PBEsol on r²SCAN geometries predicts that a single Ta vacancy in amorphous Ta50Si20N30 (average over sites) (remark: not checked against measurements; a learned potential made the glass; sites were chosen for an easy hop of the host's atom) has a barrier for a neighbouring Ta atom to hop in of 1.73 eV.